Simulation summary

compound, system, method, remark, result
aqueous cleavage of the Hf-O bond of Hf(OH)3-OAl(OH)2(H2O) (a cluster model of doped or mixed HfO2) by HF with H3O⁺, "pathway with the new ligand coordinating to the metal first, 3 additional explicit waters, preformed etchant complex at 1 mol/L", PBE0-D3(BJ)/SMD//B3LYP-D4, "this method missed its lab check; the change with temperature is unreliable; the metal has fewer neighbors than in many solids, so may react far more easily than its film; the metal may hold too few waters; ωB97M-V's barriers on metals are below measured ones; forms with a further bridge, which can be much lower, were left out", "log10 of the Eyring rate per bond in s⁻¹ (80 °C, 1 mol/L of preassociated etchant) 6.1"
In–N bond cleavage in InCl2(H2O)-NH2 (a cluster model of InN) by HF in aqueous solution, "plus 3 explicit H2O, etchant conc. 1 M, route beginning with attachment of the incoming group to the metal", PBE0-D3(BJ)/SMD//B3LYP-D4, "this method missed its lab check; the change with temperature is unreliable; the metal has fewer neighbors than in many solids, so may react far more easily than its film; the metal may hold too few waters; ωB97M-V's barriers on metals are below measured ones", "log10 of the Eyring rate per bond in s⁻¹ (80 °C, 1 mol/L of etchant) 4.3"
breaking of the Ge–H bond in GeF3-H by aqueous HF2⁻, "with 3 extra explicit water molecules and 1 M etchant, via an associative route", PBE0-D3(BJ)/SMD//B3LYP-D4, this method missed its lab check; the change with temperature is unreliable; ωB97M-V's barriers for Ge and SiGe are far above those from measured etch rates, "log10 of the Eyring rate per bond in s⁻¹ (80 °C, 1 mol/L of etchant) 4.4"
Si-O bond-breaking step in wet etching of low-k OSG (modeled by the Si(CH3)3-OH cluster) by HF plus H3O⁺ in water, "adduct-free direct pathway, 1 M etchant as a preformed complex, 3 added explicit waters", PBE0-D3(BJ)/SMD//B3LYP-D4, this method missed its lab check; the change with temperature is unreliable, "log10 of the Eyring rate per bond in s⁻¹ (80 °C, 1 mol/L of preassociated etchant) 2.4"
aqueous cleavage of the P-O bond of PO(OH)2-OPO(OH)2 (a cluster model of phosphosilicate glass) by HF with H3O⁺, "3 additional explicit water molecules, 1 M preassociated etchant, associative pathway", PBE0-D3(BJ)/SMD//B3LYP-D4, this method missed its lab check; the change with temperature is unreliable, "log10 of the Eyring rate per bond in s⁻¹ (80 °C, 1 mol/L of preassociated etchant) 0.8"
the aqueous cleavage of the Si-O bond of Si(OH)3-OB(OH)2 (a cluster model of borosilicate glass) by OH⁻, "3 further explicit waters, etchant at 1 mol/L, associative path", r2SCAN-D4/SMD//B3LYP-D4, this method missed its lab check; the change with temperature is unreliable, "log10 of the Eyring rate per bond in s⁻¹ (80 °C, 1 mol/L of etchant) 4.3"
"Si–Si scission by H2O(l) at SiH(OH)-Si in a Si(100) cluster model (edge site, H-terminated Si10 cage)", "pure water, 3 explicit water molecules added, direct reaction, no adduct formed", ωB97M-V/C-PCM//B3LYP-D4, this method missed its lab check; the change with temperature is unreliable, "log10 of the Eyring rate per bond in s⁻¹ (80 °C, in pure water) -1.4; log10 of the Eyring rate per bond in s⁻¹ (160 °C, in pure water) -0.4"
aqueous-phase attack of the OH⁻ ion that cleaves the Si–N bond of Si(NH2)3-NHSi(NH2)3 (a cluster representing silicon nitride), "with 3 extra explicit water molecules and 1 M etchant, via an associative route", LC-ωPBE-D3(BJ)/SMD//B3LYP-D4, this method missed its lab check; the change with temperature is unreliable; ωB97M-V's Si-N barriers are far below those from measured etch rates, "log10 of the Eyring rate per bond in s⁻¹ (80 °C, 1 mol/L of etchant) -0.5"
splitting of the silicon model compound Si(OH)F2-SiH3 at the Si-Si bond by the HF2⁻ anion in water, "with 3 extra explicit water molecules and 1 M etchant, via an associative route", PBE0-D3(BJ)/SMD//B3LYP-D4, this method missed its lab check; the change with temperature is unreliable, "log10 of the Eyring rate per bond in s⁻¹ (80 °C, 1 mol/L of etchant) 2.2"
Sn-N bond-breaking reaction in wet etching of an oxidized tin nitride surface (modeled as the cluster Sn(OH)3-NHSn(OH)3) by aqueous OH⁻, "3 more waters included explicitly, 1 mol dm⁻³ etchant, proceeds by hydrolysis", ωB97M-V/C-PCM//B3LYP-D4, "this method missed its lab check; the change with temperature is unreliable; the metal has fewer neighbors than in many solids, so may react far more easily than its film; the metal may hold too few waters; ωB97M-V's barriers on metals are below measured ones; forms with a further bridge, which can be much lower, were left out", "log10 of the Eyring rate per bond in s⁻¹ (80 °C, 1 mol/L of etchant) 4.8"
aqueous cleavage of the Si-N bond of Si(SiH3)(NH2)2-NHSiH3 (a cluster model of silicon-rich nitride) by water (helped by H3PO4), "with 3 extra explicit water molecules and 1 M etchant, via an associative route", ωB97M-V/C-PCM//B3LYP-D4, "this method missed its lab check; the change with temperature is unreliable; probably overstates the barrier, as another protonated group would leave first; ωB97M-V's Si-N barriers are far below those from measured etch rates", "log10 of the Eyring rate per bond in s⁻¹ (80 °C, 1 mol/L of etchant) 3.3; log10 of the Eyring rate per bond in s⁻¹ (160 °C, 1 mol/L of etchant) 4.9"
"aqueous cleavage of the Si-O bond of Si(CH3)-O at a corner of the cage Si4O6, whose other corners bear H (a cluster model of a low-k organosilicate) by F⁻", "with 3 extra explicit water molecules and 1 M etchant, via an associative route", PBE0-D3(BJ)/SMD//B3LYP-D4, this method missed its lab check; the change with temperature is unreliable, "log10 of the Eyring rate per bond in s⁻¹ (80 °C, 1 mol/L of etchant) 4.0"
splitting of the silicon model compound SiH2(OH)-SiH2OH at the Si-Si bond by the HF2⁻ anion in water, "with 3 extra explicit water molecules and 1 M etchant, via an associative route", r2SCAN-D4/SMD//B3LYP-D4, this method missed its lab check; the change with temperature is unreliable, "log10 of the Eyring rate per bond in s⁻¹ (80 °C, 1 mol/L of etchant) 2.0"
aqueous cleavage of the Ge-H bond of GeH(GeH3)2-H (a cluster model of germanium) by HF with H3O⁺, "adduct-free direct pathway, 1 M etchant as a preformed complex, 3 added explicit waters", r2SCAN-D4/SMD//B3LYP-D4, this method missed its lab check; the change with temperature is unreliable; ωB97M-V's barriers for Ge and SiGe are far above those from measured etch rates, "log10 of the Eyring rate per bond in s⁻¹ (80 °C, 1 mol/L of preassociated etchant) -6.5"
aqueous-phase HCl attack that cleaves the Al–O bond of the Al-silicate model cluster Al(OH)2(H2O)-OSi(OH)3, "pathway with the new ligand coordinating to the metal first, 3 additional explicit waters, preformed etchant complex at 1 mol/L", r2SCAN-D4/SMD//B3LYP-D4, "this method missed its lab check; the change with temperature is unreliable; the metal has fewer neighbors than in many solids, so may react far more easily than its film; the metal may hold too few waters; ωB97M-V's barriers on metals are below measured ones; forms with a further bridge, which can be much lower, were left out", "log10 of the Eyring rate per bond in s⁻¹ (80 °C, 1 mol/L of preassociated etchant) 5.9"
aqueous cleavage of the Ge-Ge bond of Ge(GeH3)(OH)2-GeH3 (a cluster model of germanium) by acid hydrolysis with H3O⁺, "with 3 extra water molecules treated explicitly, 1 mol L⁻¹ etchant, direct pathway involving no adduct", ωB97M-V/C-PCM//B3LYP-D4, "this method missed its lab check; the change with temperature is unreliable; probably too high, as the hydronium must stay beside the bond; ωB97M-V's barriers for Ge and SiGe are far above those from measured etch rates", "log10 of the Eyring rate per bond in s⁻¹ (80 °C, 1 mol/L of etchant) -16.6; log10 of the Eyring rate per bond in s⁻¹ (160 °C, 1 mol/L of etchant) -13.1"